r²SCAN+rVV10 with HSE06 band edges predicts that the Se vacancy (VSe) in SrTeSe3 [Pnma] (4c site (0.47, 0.25, 0.12), most favorable growth conditions for this defect) (remark: further charges may be stable) has a formation energy at the VBM for charge state +2 of 0.37 eV and a formation energy at the VBM for charge state 0 of 0.69 eV.
r²SCAN with HSE06 band edges predicts that As on S's site in RbBS3 [P21/c] (site 4e at 0.43 0.68 0.67, in the growth that favours it most) has a formation energy at the VBM for charge state +1 of 0.59 eV, a formation energy at the VBM for charge state 0 of 1.41 eV and a formation energy at the VBM for charge state -1 of 2.78 eV.